First-principles data

r²SCAN+rVV10 run on PbLu6Bi9Te24 [R3m, No. 160] finished: volumetric mass density = 7.53 g/cm³, formation energy with respect to competing phases = 39 meV/atom, cohesive energy (E_coh) = 3.56 eV atom⁻¹, electronic DOS g(E_F) = 0.26 per eV per atom
r2SCAN run on Ac5Sb4F3 [P-1] finished: volumetric mass density = 7.41 g/cm³, formation energy with respect to competing phases = 64 meV/atom, cohesive energy (E_coh) = 5.01 eV atom⁻¹
r²SCAN+D4 run on Bi4Se [R-3m, No. 166] finished: volumetric mass density = 8.93 g/cm³, formation energy with respect to competing phases = 15 meV/atom, electronic DOS g(E_F) = 0.10 per eV per atom
r2SCAN run on Cd2Ga6S11 [C2, No. 5] finished: volumetric mass density = 3.83 g/cm³, formation energy with respect to competing phases = 21 meV/atom, cohesive energy (E_coh) = 3.52 eV atom⁻¹
r2SCAN run on Mg2RhPd [Fm-3m, No. 225] finished: volumetric mass density = 7.10 g/cm³, formation energy with respect to competing phases = -5 meV/atom, cohesive energy (E_coh) = 3.87 eV atom⁻¹, electronic DOS g(E_F) = 0.25 per eV per atom
r2SCAN run on ZnO [Cmmm, No. 65] finished: volumetric mass density = 6.01 g/cm³, formation energy with respect to competing phases = 84 meV/atom, cohesive energy (E_coh) = 3.68 eV atom⁻¹ [lab value: ZnO (P63mc): cohesive energy 728.18 kJ/mol (enthalpy of atomisation at 298.15 K); ZnO (zincite, P63mc): density 5.7 g/cm³]
r2SCAN run on Zr3C2Te [R3m, No. 160] finished: volumetric mass density = 7.18 g/cm³, formation energy with respect to competing phases = 27 meV/atom, cohesive energy (E_coh) = 6.76 eV atom⁻¹, electronic DOS g(E_F) = 0.17 per eV per atom
r2SCAN run on Zr4SiC3 [P63/mmc, No. 194] finished: volumetric mass density = 6.06 g/cm³, formation energy with respect to competing phases = 54 meV/atom, cohesive energy (E_coh) = 7.23 eV atom⁻¹, electronic DOS g(E_F) = 0.24 per eV per atom
r²SCAN+U run on MoSi2O7 [Pnnm, No. 58] finished: volumetric mass density = 2.80 g/cm³
r²SCAN+rVV10 run on SrLu2HfS6 [C2/m] finished: volumetric mass density = 5.54 g/cm³, formation energy with respect to competing phases = 72 meV/atom, cohesive energy (E_coh) = 5.80 eV atom⁻¹
r²SCAN+U run on Ca7BeMn8Te8O48 [P1, No. 1] finished: volumetric mass density = 4.73 g/cm³, formation energy with respect to competing phases = 28 meV/atom
r2SCAN run on RbHf7N8 [P-3m1, No. 164] finished: volumetric mass density = 11.90 g/cm³, formation energy with respect to competing phases = 37 meV/atom, cohesive energy (E_coh) = 6.97 eV atom⁻¹, electronic DOS g(E_F) = 0.17 per eV per atom
r²SCAN+rVV10 run on Ca3PdAu2Sn3 [P-62m, No. 189] finished: volumetric mass density = 7.91 g/cm³, formation energy with respect to competing phases = 18 meV/atom, cohesive energy (E_coh) = 4.04 eV atom⁻¹, electronic DOS g(E_F) = 0.61 per eV per atom
r2SCAN run on ThAuIn [F-43m, No. 216] finished: volumetric mass density = 11.02 g/cm³, formation energy with respect to competing phases = -73 meV/atom, cohesive energy (E_coh) = 4.65 eV atom⁻¹
r2SCAN run on Fe5Pt4 [C2/m] finished: volumetric mass density = 14.15 g/cm³, formation energy with respect to competing phases = 101 meV/atom, cohesive energy (E_coh) = 5.31 eV atom⁻¹, electronic DOS g(E_F) = 0.64 per eV per atom
r²SCAN+U+rVV10 run on Cu5O4Cl [P21/m, No. 11] finished: volumetric mass density = 5.48 g/cm³, formation energy with respect to competing phases = 72 meV/atom, electronic DOS g(E_F) = 0.02 per eV per atom
r2SCAN run on Sc3Nb6C8 [P-31m, No. 162] finished: volumetric mass density = 6.25 g/cm³, formation energy with respect to competing phases = 75 meV/atom, cohesive energy (E_coh) = 7.25 eV atom⁻¹, electronic DOS g(E_F) = 0.36 per eV per atom
r2SCAN run on WRu3 [P63/mmc, No. 194] finished: volumetric mass density = 14.40 g/cm³, formation energy with respect to competing phases = -3 meV/atom, cohesive energy (E_coh) = 6.77 eV atom⁻¹, electronic DOS g(E_F) = 1.00 per eV per atom
r2SCAN run on Sb4SiS8 [F-43m] finished: volumetric mass density = 3.80 g/cm³, formation energy with respect to competing phases = 49 meV/atom, cohesive energy (E_coh) = 3.32 eV atom⁻¹
r²SCAN+rVV10 run on NbSbO5 [Cc, No. 9] finished: volumetric mass density = 6.00 g/cm³, formation energy with respect to competing phases = 6 meV/atom, cohesive energy (E_coh) = 5.64 eV atom⁻¹
r2SCAN run on Ti9Si2C8 [P63/mmc, No. 194] finished: volumetric mass density = 4.58 g/cm³, formation energy with respect to competing phases = 31 meV/atom, cohesive energy (E_coh) = 6.80 eV atom⁻¹, electronic DOS g(E_F) = 0.23 per eV per atom
r2SCAN run on Zr3Ni2Zn [P4/mmm] finished: volumetric mass density = 7.43 g/cm³, cohesive energy (E_coh) = 4.94 eV atom⁻¹, electronic DOS g(E_F) = 0.858 per eV per atom
r²SCAN+rVV10 run on Sr7RuBi2 [Cmc21, No. 36] finished: volumetric mass density = 4.85 g/cm³, formation energy with respect to competing phases = 177 meV/atom, cohesive energy (E_coh) = 2.95 eV atom⁻¹, electronic DOS g(E_F) = 0.49 per eV per atom
LDA run on Hf2ZrSi2Se [Pmmn, No. 59] finished: volumetric mass density = 9.36 g/cm³, formation energy with respect to competing phases = 47 meV/atom, electronic DOS g(E_F) = 0.35 per eV per atom
r²SCAN+rVV10 run on ScCdSbTe [P4/mmm, No. 123] finished: volumetric mass density = 6.34 g/cm³, cohesive energy (E_coh) = 3.42 eV atom⁻¹, electronic DOS g(E_F) = 0.228 per eV per atom
r²SCAN+rVV10 run on Ba3AlO3NHF [P212121] finished: volumetric mass density = 5.48 g/cm³, formation energy with respect to competing phases = 16 meV/atom, cohesive energy (E_coh) = 5.37 eV atom⁻¹
r²SCAN+rVV10 run on La9C48O8 [P-3m1, No. 164] finished: volumetric mass density = 4.14 g/cm³, formation energy with respect to competing phases = 36 meV/atom, cohesive energy (E_coh) = 7.43 eV atom⁻¹, electronic DOS g(E_F) = 0.32 per eV per atom
r2SCAN run on BaSrTeO5 [Pnma, No. 62] finished: volumetric mass density = 6.15 g/cm³, formation energy with respect to competing phases = 27 meV/atom, cohesive energy (E_coh) = 4.85 eV atom⁻¹
PBEsol run on Cd3Ga3SbSi2O14 [P321] finished: volumetric mass density = 5.70 g/cm³, formation energy with respect to competing phases = 20 meV/atom
r2SCAN run on YAl(BO3)2 [Ibam] finished: volumetric mass density = 3.59 g/cm³, formation energy with respect to competing phases = 73 meV/atom, cohesive energy (E_coh) = 6.82 eV atom⁻¹
r2SCAN run on Pb2ZnSeF4 [Pmn21, No. 31] finished: volumetric mass density = 6.99 g/cm³, formation energy with respect to competing phases = 26 meV/atom, cohesive energy (E_coh) = 3.75 eV atom⁻¹
r2SCAN run on SrTa26C27 [P-3m1, No. 164] finished: volumetric mass density = 13.93 g/cm³, cohesive energy (E_coh) = 8.28 eV atom⁻¹, electronic DOS g(E_F) = 0.294 per eV per atom